First-principles data

| Compound | Symmetry | System | Functional | Remark | Result |
|---|---|---|---|---|---|
| monoclinic ZrO2 | P21/c | N on O's site next to interstitial H | HSE | N_O–H_i(+5) may not be converged | association energy (positive means attraction) for N_{O}^•••• + H_{i}^• ⇌ (N_{O}-H_{i})^••••• -0.50 eV |
| rutile GeO2 | P42/mnm | F on O's site next to Ga on Ge's site | PBE0 | - | association energy (positive means attraction) for F_{O}^• + Ga_{Ge}′ ⇌ (F_{O}-Ga_{Ge})^× 0.70 eV |
| wurtzite ZnO | P63mc | Sn_{Zn}-S_{O} | HSE | the host may rearrange around S_O(+2) | association energy (positive means attraction) for Fermi level at the valence band maximum -0.11 eV |
| monoclinic HfO2 | - | La_{Hf}-C_{O} | HSE | the host may rearrange around C_O–La_Hf(+5); C_O–La_Hf(+5) may not be converged; the host may rearrange around C_O(+6); C_O(+6) may not be converged; the host may rearrange around La_Hf(+2) | association energy (positive means attraction) for Fermi level at the host's own trapped hole's level 1.07 eV |
| ordered Hf0.5Zr0.5O2 | Pc | V_{Zr}-Ta_{Hf}, alloy in an ordered configuration | HSE | the host may rearrange around Ta_Hf–v_Zr(0); Ta_Hf–v_Zr can rearrange into a lower defect; v_Zr(0) can rearrange into a lower defect; the host may rearrange around v_Zr(0); v_Zr can rearrange into a lower defect | association energy (positive means attraction) for neutral pair from neutral constituents 3.62 eV |
| β-Ga2O3 | C2/m | N on O's site next to S on O's site | HSE | - | association energy (positive means attraction) for Fermi level in the middle of the gap 1.35 eV; association energy (positive means attraction) for Fermi level at the conduction band minimum 0.04 eV; association energy (positive means attraction) for neutral pair from neutral constituents 0.03 eV |
| Si2N2O | Cmc21 | H_{i}-O_{N} | HSE | the host may rearrange around O_N–H_i(-2); some electrons of O_N(-3) may be the host's own | association energy (positive means attraction) for Fermi level at the conduction band minimum -0.47 eV |
| fluorite CeO2 | - | V_{O}-Sc_{Ce} | HSE | - | association energy (positive means attraction) for Sc_{Ce}^× + V_{O}^•• ⇌ (Sc_{Ce}-V_{O})^•• 0.67 eV; association energy (positive means attraction) for Sc_{Ce}′ + V_{O}^•• ⇌ (Sc_{Ce}-V_{O})^• 0.77 eV |
| InGaZnO4 | P2/m | F_{i}-Al_{Ga}, alloy in an ordered configuration | HSE | Al_Ga–F_i(+1) can rearrange into a lower defect; Al_Ga–F_i can rearrange into a lower defect; F_i(+1) can rearrange into a lower defect; F_i can rearrange into a lower defect | association energy (positive means attraction) for Al_{Ga}^× + F_{i}^• ⇌ (Al_{Ga}-F_{i})^• 0.21 eV |
| hexagonal La2O3 | P-3m1 | Sr on La's site next to Sr on La's site | r²SCAN | - | association energy (positive means attraction) for Sr_{La}′ + Sr_{La}′ ⇌ (Sr_{La}-Sr_{La})′′ -0.10 eV |
| cubic In2O3 | - | H_{i}-F_{O} | HSE | - | association energy (positive means attraction) for F_{O}^• + H_{i}^• ⇌ (F_{O}-H_{i})^•• -0.31 eV |
| wurtzite AlN | - | Ti_{Al}-Hf_{Al} | HSE | - | association energy (positive means attraction) for Hf_{Al}^• + Ti_{Al}^• ⇌ (Hf_{Al}-Ti_{Al})^•• -0.51 eV; association energy (positive means attraction) for Hf_{Al}^• + Ti_{Al}^× ⇌ (Hf_{Al}-Ti_{Al})^• 0.21 eV; association energy (positive means attraction) for Hf_{Al}^× + Ti_{Al}^× ⇌ (Hf_{Al}-Ti_{Al})^× 1.00 eV; association energy (positive means attraction) for Hf_{Al}^× + Ti_{Al}′ ⇌ (Hf_{Al}-Ti_{Al})′ 0.91 eV |